First-principles data

## indium interstitial in amorphous La₂O₃, charge q = +3, EF − E_VBM = Eg/2, mean of the per-cell minimum-energy sites
r2SCAN results
remark: not checked against measurements; a learned potential made the glass; the glass settled further in some cells
E_sol (ref. bulk In): 0.05 eV
solution energy relative to a free In atom: -2.35 eV

## Ti₃SiC₂ [P6₃/mmc], gold interstitial (Auᵢ)
optB86b-vdW on r2SCAN geometries results
remark: not checked against measurements
dissolution energy of Au, referenced to bulk Au: 1.54 eV

## TaC [Fm-3m], Na on Ta's site
PBEsol on r2SCAN geometries results
remark: not checked against measurements
dissolution energy of Na with elemental bulk Na and Ta as reference states: 3.47 eV

## HfB₂ [P6/mmm], lithium on the hafnium site (Li_Hf)
optB86b-vdW on r2SCAN geometries results
remark: not checked against measurements; may not be converged with the cell's size
dissolution energy of Li with elemental bulk Li and Hf as reference states: 2.64 eV

## Ni₂Si [Pnma], platinum on the silicon site (Pt_Si), chemical potentials bounded by the elemental phases or spontaneous vacancy formation, competing compounds not considered
PBEsol on r2SCAN geometries results
remark: not checked against measurements
Pt impurity formation energy in the Ni-rich limit, referenced to bulk Pt: 0.21 eV
Pt impurity formation energy in the Si-rich limit, referenced to bulk Pt: 2.09 eV

## CoSi₂ [Fm3̄m], indium on the cobalt site (In_Co), chemical potentials bounded by the elemental phases or spontaneous vacancy formation, competing compounds not considered
optB86b-vdW on r2SCAN geometries results
remark: not checked against measurements
In impurity formation energy in the Co-rich limit, referenced to bulk In: 4.12 eV
In impurity formation energy in the Si-rich limit, referenced to bulk In: 2.77 eV

## Re [P6₃/mmc], fluorine interstitial (Fᵢ), most favorable site, F 4-fold coordinated to Re, μ_F referenced to HF consumed and H₂ formed
r2SCAN+rVV10 on rescaled r2SCAN geometries results
remark: not checked against measurements
dissolution energy neglecting zero-point vibrations: 4.56 eV
dissolution energy with r2SCAN zero-point correction: 4.54 eV

## an extra W atom in hydrogenated amorphous silicon nitride (SiN:H) with 20% H, charge +1, Fermi level at mid-gap, mean over cells' lowest sites
DD-PBE0 on r2SCAN geometries results
remark: not checked against measurements; the glass is a bond-switching model
solution energy relative to a free W atom: -4.79 eV

## HfN [Fm3̄m], iridium on the nitrogen site (Ir_N), chemical potentials bounded by the elemental phases or spontaneous vacancy formation, competing compounds not considered
RPBE on r2SCAN geometries results
remark: not checked against measurements
Ir impurity formation energy in the Hf-rich limit, referenced to bulk Ir: 3.19 eV
Ir impurity formation energy in the N-rich limit, referenced to bulk Ir: 3.96 eV

## zinc interstitial in amorphous Ru₇₂B₂₈, geometry-optimized from the largest cavities, site average
PBEsol on r2SCAN geometries results
remark: not checked against measurements; a learned potential made the glass
E_sol (ref. bulk Zn): 0.81 eV

## NbN [P6̄m2], chromium on the niobium site (Cr_Nb)
PBEsol on r2SCAN geometries results
remark: not checked against measurements
dissolution energy of Cr with elemental bulk Cr and Nb as reference states: 1.87 eV

## Ta₄N₅ [I4/m], cadmium on the tantalum site (Cd_Ta), chemical potentials bounded by the elemental phases or spontaneous vacancy formation, competing compounds not considered
RPBE on r2SCAN geometries results
remark: not checked against measurements
Cd impurity formation energy in the Ta-rich limit, referenced to bulk Cd: 4.66 eV
Cd impurity formation energy in the N-rich limit, referenced to bulk Cd: 2.89 eV